Calculated properties

Li2Ba3PaO6 [P-3m1, trigonal] was studied in r2SCAN, where its ε″ (interband, 3 eV) equals 0.73 and its ε″ (interband, 5 eV) equals 1.4.
Within r2SCAN, ScFeRhSi2 [I-4m2, tetragonal] (remark: With all its spins parallel, the crystal lies 30 meV per spin above this order in r2SCAN, which is far less than in the model. So its spins don't follow the model, and none of these values can be relied on) is found to have a mean atomic spin moment of iron including its induced spin density of 1.01 μ_B.
Within r²SCAN+rVV10, BeTe [R-3m, rhombohedral] is found to have a conduction-band effective mass parallel to the ab plane of 0.26 m0 and an effective electron mass in the c direction of 16 m0.
Within HSE06, CsV3O8 [P21/m, monoclinic] is found to have a theoretical direct band gap of 3.57 eV and a theoretical band gap including spin-orbit coupling of 3.45 eV.
CsRbRuO4 [P21/m, monoclinic] was studied in r2SCAN, where its Curie-Weiss temperature θCW equals -7.1 K.
Within r²SCAN+U, Ca2CrRhO6 [P21/c, monoclinic] is found to have an atomic volume of 10.9 Å3/atom.
Within r2SCAN, PdGa2 [Fm-3m] is found to have a mean Bader basin volume V_Bader of Pd of 20.4 Å³ and a mean Bader basin volume V_Bader of Ga of 15.7 Å³.
V4GaAl [Cmmm, orthorhombic] was studied in r2SCAN, where its atomic volume equals 14.0 Å3/atom.
Au2AgIn [Fm-3m] was studied in r2SCAN, where its Au 5d PDOS at EF (states/eV/Au atom) equals 0.073, its Ag 4d PDOS at EF (states/eV/Ag atom) equals 0.053, its In 5s PDOS at EF (states/eV/In atom) equals 0.13 and its In 5p PDOS at EF (states/eV/In atom) equals 0.39.
Rb3Ce2ThS6 [C2/m, monoclinic] was studied in HSE06, where its theoretical energy band gap equals 0.00 eV.
Rh4InSb3 [Pm] was studied in r2SCAN, where its average interband dielectric loss factor ε″ over the 800–2500 nm band equals 23.
Within r²SCAN+rVV10 shifted to the HSE06 gap, C10H15N3OS [P-1, triclinic] is found to have a n(0) of 1.73, a high-frequency dielectric constant of 3.00, a RI at 589 nm of 1.77, a Δn (long-wavelength limit) of 0.297, a double refraction for 589 nm light of 0.339 and a Vd of 23.
Ba2Ru2Ge2N [C2/m, monoclinic] was studied in r2SCAN, where its ε″ (interband, 0.5 eV) equals 26, its ε″ (interband, 0.75 eV) equals 21, its ε″ (interband, 1 eV) equals 20, its ε″ (interband, 1.25 eV) equals 18, its ε″ (interband, 1.5 eV) equals 16 and its ε″ (interband, 2 eV) equals 11.
Within r2SCAN, ScInIrO6 [P-31c] is found to have a CBM effective mass of 3.30 m0.
Within r²SCAN+U, CaNiSi2O6 clinopyroxene is found to have a conduction-band density-of-states effective mass of 17 m0, a CB effective density of states at 300 K of 1.7e+21 cm⁻³, a spacing of the two lowest conduction bands in the spin channel of the CBM of 0.00 eV, an effective mass (holes) of 6.1 m0, a valence-band density-of-states effective mass of 7.3 m0 and a valence band effective density of states Nv at 300 K of 4.9e+20 cm⁻³.
ZrCoNi4 [F-43m, cubic] was studied in r2SCAN, where its atomic volume equals 12.4 Å3/atom.
Within r2SCAN, NdRhSn [P-62m, hexagonal] is found to have a DOS(EF) of 0.79 per eV per atom.
Rb2MgSnS4 [I-4, tetragonal] was studied in r²SCAN+rVV10, where its number of 4p electrons per rubidium atom in filled states equals 6.0, its occupied Rb 4p band center relative to the valence band maximum equals -9.69 eV, its number of 5s electrons per tin atom in filled states equals 1.1, its occupied Sn 5s band center relative to the valence band maximum equals -7.70 eV, its number of 5p electrons per tin atom in filled states equals 2.0 and its number of 3p electrons per sulfur atom in filled states equals 5.1.
Within r2SCAN, CaLa4Co2 [P-1, triclinic] is found to have an average QTAIM charge of Ca of 0.57 e, an average QTAIM charge of La of 0.50 e and an average QTAIM charge of Co of -1.28 e.
Within r2SCAN, La2VIr4Si3 [P-4m2] is found to have a N(EF) with SOC of 0.49 per eV per atom and a cohesive energy per atom with spin-orbit coupling (SOC) of 6.20 eV per atom.
Y3Au4Zn2 [Amm2] was studied in r2SCAN, where its atomic volume equals 20.8 Å3/atom.
Rb5PtAs2 [P63/mmc, hexagonal] was studied in r²SCAN+rVV10, where its Pt-site μ_spin magnitude (incl. SOC) equals 0.28 μ_B.
KNpTiO5 [C2/c, monoclinic] was studied in r2SCAN, where its E_hull equals 67 meV per atom, its cohesive energy per atom equals 6.10 eV per atom, its volumetric mass density equals 5.15 g/cm^3 and its formation energy per atom including spin-orbit coupling equals -3.104 eV per atom.
NiGa2GeO6 [C2/c, monoclinic] was studied in r²SCAN+U shifted to the HSE06 gap, where its direct optical absorption onset E_onset at 1 μm⁻¹ equals 4.20 eV, its theoretical blueshift of the absorption onset from the bandgap equals 0.62 eV, its direct optical absorption onset E_onset at 10 μm⁻¹ equals 5.35 eV, its direct absorption coefficient at 589 nm equals 0.00 per μm and its ideal solar cell efficiency for a 0.5 μm thick absorber with direct absorption only equals 0.1 %.
ScCoNiZn [F-43m] was studied in r2SCAN, where its ε″ (interband, 0.5 eV) equals 67, its ε″ (interband, 0.75 eV) equals 40, its ε″ (interband, 1 eV) equals 34, its ε″ (interband, 1.25 eV) equals 32, its ε″ (interband, 1.5 eV) equals 27 and its ε″ (interband, 2 eV) equals 22.
Within r2SCAN, WCrMnGa [F-43m] is found to have an atomic volume of 13.1 Å3/atom.
Within r2SCAN, MnNiRhSn [F-43m] is found to have a DOS(EF) of 0.83 per eV per atom.
Within r2SCAN, Pr14C14Cl9 [Pc, monoclinic] is found to have a DOS(EF) of 0.28 per eV per atom.
Within r²SCAN+rVV10, BaTa2Se6 [P-31m, trigonal] is found to have an E_hull of 93 meV per atom, a cohesive energy per atom of 5.02 eV per atom, a volumetric mass density of 6.09 g/cm^3 and a formation energy per atom including spin-orbit coupling of -1.116 eV per atom.
Sc8Ru2Pt [Imm2] was studied in r2SCAN, where its first-neighbor distance r(Sc–Pt) equals 2.62 Å and its first-neighbor distance r(Sc–Ru) equals 2.62 Å.
Within HSE06, MgTaF6 [P-1, triclinic] is found to have a theoretical energy band gap of 2.32 eV.
BiGaAl2Se6 [C2/c, monoclinic] was studied in r²SCAN shifted to the HSE06 gap + SOC, where its n(0) equals 2.66, its high-frequency dielectric constant equals 7.09, its RI at 589 nm equals 3.23, its Δn (long-wavelength limit) equals 0.212, its double refraction for 589 nm light equals 0.752 and its direct optical absorption onset E_onset at 1 μm⁻¹ equals 1.98 eV.